First-principles data

B2Al4Sb5As (P3m1)
functional: PET-OMAD-S (machine-learned potential)
remark: without LO-TO splitting
top optical phonon: 577 cm⁻¹

ordered Al1.5Ga0.5S1.5Se1.5 (R3)
functional: r²SCAN
volume: 19.1 Å³ per atom

Be4CdS5 (I-4m2)
functional: r²SCAN
remark: doubtful
hole mass (harmonic mean over directions): 0.664 m_e

Pd2Au (I4/mmm)
functional: HSE12
lowest optical phonon at the zone centre (negative if imaginary): 91.75 cm⁻¹

TaPt (Cmcm), ε_biax = -1.5% in the (010) plane
functional: HSE
remark: without LO-TO splitting
top optical phonon: 202 cm⁻¹

Sr2CuAl (R3m)
functional: MACE-MPA-0 (machine-learned potential)
bulk modulus: 19 GPa

Nb2VC3 (P-3m1)
functional: HSE
lowest optical phonon at the zone centre (negative if imaginary): 137.1 cm⁻¹

LaRhSi (P4/nmm)
functional: HSE
remark: doubtful: it relaxed to a cell whose proportions differ from the given one's by over 8%
volume: 22.0 Å³ per atom

MgAl2HfO6 (R3)
functional: r2SCAN+D3(BJ)-ATM
mean electron mass: 0.84 electron masses

SiS2 (Pnnm)
functional: HSE
calculated band gap: 1.62 eV

SnBiO2I (I4mm)
functional: r2SCAN+rVV10
density: 7.393 g/cm³
mean distance to the nearest neighbour: 2.519 Å
lattice constant a: 3.951 Å
lattice constant c: 14.00 Å
mean distance from the I site to its 21 nearest neighbours: 3.879 Å

Ti3Os (Immm)
functional: optB88-vdW
energy of formation: -0.44 eV per atom